{"compound": "Ge1 Mn2 O6 Zn1", "space_group": "R3, #146", "method": "r²SCAN+U and HSE06", "remark": "signs depend on the cell's orientation", "piezoelectric stress coefficient (e11) [C/m²]": 0.20, "piezoelectric stress coefficient (e14) [C/m²]": -0.16, "piezoelectric stress coefficient (e15) [C/m²]": -0.29, "piezoelectric stress coefficient (e22) [C/m²]": -0.20, "piezoelectric stress coefficient (e31) [C/m²]": -0.91, "piezoelectric stress coefficient (e33) [C/m²]": -1.10}
{"compound": "Ag1 In1 S4 Sn1", "space_group": "Imma, #74", "method": "r²SCAN + SOC", "remark": "The undoped crystal's own electrons and holes change the coefficient by 10 μV/K or more up to 10¹⁹ per cm³ at 900 K, and the second set's often at heavier doping and lower temperature too. Those values hang on the gap, and on giving electrons and holes the same relaxation time. r2SCAN usually makes a gap too narrow. HSE06 gives these bands a gap of 1.45 eV", "undoped Seebeck coefficient (a, 600 K) [μV/K]": -384, "undoped Seebeck coefficient (a, 900 K) [μV/K]": -281, "undoped Seebeck coefficient (b, 600 K) [μV/K]": -611, "undoped Seebeck coefficient (b, 900 K) [μV/K]": -406, "undoped Seebeck coefficient (c, 600 K) [μV/K]": -554, "undoped Seebeck coefficient (c, 900 K) [μV/K]": -381}